mBEEF predicts that a zirconium atom occupying a titanium lattice site in Ta$_{3}$TiC$_{4}$ in I4/mmm (1/4 substitution) has an electronic density of states near the Fermi level (within about 0.4 eV) of 0.301 states/eV per atom.

WC predicts that ZrRuIn in Cmcm has an electronic density of states near the Fermi level (within about 0.2 eV) of 0.714 states/eV per atom.

r2SCAN predicts that Pd$_{3}$Te$_{4}$ in C2/m has an electronic density of states near the Fermi level (within about 0.4 eV) of 0.499 states/eV per atom.

LDA predicts that a (001) film of Mn2Zn5 (about 10 Å thick ({11-23} on the underlying hexagonal axes), with Cr for the outermost Mn) has an E$_{vac}$ − E$_{F}$ of 3.52 eV.

PET-OMat-S+D3(BJ) (machine-learned potential) predicts that BeSe in P$\bar{3}$m1 has an average volume per atom of 17.7 A^3/atom.

LDA gives neutral interstitial hydrogen in Mg$_{3}$Sc$_{4}$Ru in P4/mmm (32-atom cell, μ$_{i}$ = μ$_{i}$(pure element)) (remark: doubtful: it includes the strain energy of another functional's geometry) an energy of formation of -0.89 eV.

PBEsol gives Al2NAs in Pmn21 an electronic density of states near the Fermi level (within about 0.4 eV) of 0.149 states/eV per atom.

HSE06 predicts that Mn substituting for Al in MgAl2O4 spinel in Fd-3m (1 in 16) has a theoretical HOMO-LUMO gap of 2.917 eV, a net spin magnetic moment per cell of 4 Bohr magnetons and a largest local magnetic moment (spin contribution) of 3.758 Bohr magnetons.

HSE06 predicts that a (110)-oriented SnPtGe surface in F$\bar{4}$3m (slab thickness = 4.4 Å) has a theoretical band gap of 0.00 eV.

BEEF-vdW predicts that the (110) surface of Ba2Pt3 in Cmce (7.3 Å film) (remark: doubtful: it includes the strain energy of another functional's geometry) has a surface energy σ of 0.85 J m⁻².

r2SCAN gives a neutral silicon antisite on the silver site (site 4 of 4) in CaAg$_{4}$Al$_{8}$Si in P4mm (28-atom cell, μ$_{i}$ = μ$_{i}$(pure element)) an energy of formation of 0.24 eV.

HSEsol gives a (100) thin film of CsRbCaCl$_{4}$ (approximately 8 Å thick, with Ba on the outermost Ca sites) a theoretical smallest direct gap of 5.701 eV.

r²SCAN+D3(BJ) gives the (001) surface of BaSnS3 in Pnma (21.8 Å film) an electron affinity (EA) of 3.72 eV.

HSE12 predicts that a neutral copper antisite on the indium site in CuIn$_{4}$AlO$_{8}$ in F$\bar{4}$3m (28-atom supercell) has a net spin magnetic moment per cell of 2.11 Bohr magnetons and a largest local magnetic moment (spin contribution) of 0.816 Bohr magnetons.

HSE06 gives Bi substituting for Si (next to 1 Rh, 1 Si and 7 Y) in Y3RhSi3 in P-1 (1 in 12) an energy of substitution of 0.55 eV.

HSE06 gives a neutral Mo vacancy in Zr2MoCu in Fm-3m (32-atom cell) an electronic density of states near the Fermi level (within about 0.4 eV) of 0.634 states/eV per atom.

LDA predicts that a (0001)-oriented V$_{4}$Mo surface in R$\bar{3}$m (slab thickness = 17.4 Å) (remark: doubtful: it includes the strain energy of another functional's geometry) has a surface energy σ of 3.27 J m⁻².

PBEsol predicts that Na$_{2}$RaAs$_{2}$ in I4/mmm has an electronic density of states near the Fermi level (within about 0.4 eV) of 0.263 states/eV per atom.

LDA gives a (100)-oriented MgCd$_{2}$O$_{3}$ surface in Cmc2$_{1}$ (slab thickness = 5.3 Å) an electron affinity (EA) of 4.78 eV.

r2SCAN gives Ge substituting for Ni (site 4 of 4) in MnFe8Co3Ni4 in P4mm (25% Ge) an electronic density of states near the Fermi level (within about 0.4 eV) of 0.729 states/eV per atom, a DOS spin polarization near E$_{F}$ of -45.14 % and a largest local magnetic moment (spin contribution) of 2.936 Bohr magnetons.

rMS-RPBEl predicts that NiTeO2 in P1 has a largest local magnetic moment (spin contribution) of 1.361 Bohr magnetons.

MACE-MPA-0 (machine-learned potential) gives La substituting for Sr (7-fold site) in SrCu in Pnma (1 in 16) an energy of substitution of 0.00 eV.

PBEsol predicts that a (110)-oriented EuHg surface in Pm$\bar{3}$m (slab thickness = 13.4 Å) has a theoretical band gap of 0.00 eV.

r2SCAN gives the (10-10) surface of NiCu2Zn3 in P-3m1 (10.6 Å film) a surface energy σ of 1.61 J m⁻².

r²SCAN-L predicts that a tantalum atom occupying a scandium lattice site in ScTi$_{2}$InC in P2/m (1/6 substitution) has an electronic density of states near the Fermi level (within about 0.4 eV) of 0.702 states/eV per atom.

LDA predicts that CdGa$_{5}$Al$_{5}$O$_{16}$ in Cm has a theoretical maximum gap around the Fermi energy of 2.502 eV and a theoretical HOMO-LUMO gap of 2.502 eV.

HSE06 gives a (100)-oriented CuAl$_{2}$AsSe$_{2}$ surface in I$\bar{4}$m2 (slab thickness = 7.9 Å) a theoretical band gap of 0.83 eV.

PBEsol predicts that the (10-10) surface of Ru2RhAl3 in P-3m1 (14.6 Å film) has an E$_{vac}$ − E$_{F}$ of 4.54 eV.

LDA predicts that Sc$_{8}$As$_{3}$Se$_{4}$ in C2/m (remark: doubtful: it includes the strain energy of another functional's geometry) has a heat of formation of -1.54 eV atom⁻¹.

r2SCAN gives a silver atom occupying a palladium lattice site (next to 6 Cd and 3 Gd) in GdPdCd in P31m (1/9 substitution) (remark: doubtful: it includes the strain energy of another functional's geometry) an energy of substitution of 1.00 eV.

r²SCAN+D3(BJ)+SOC gives Pt substituting for Ag in CaAgBi in Cmc21 (1 in 8) (remark: doubtful: it includes the strain energy of another functional's geometry) an energy of substitution of -0.49 eV.

HSE06+D3(BJ) predicts that a neutral calcium vacancy in Ca$_{2}$PbI$_{6}$ in P$\bar{3}$1m (27-atom supercell) has a theoretical maximum gap around the Fermi energy of 3.755 eV and a theoretical HOMO-LUMO gap of 0.000 eV.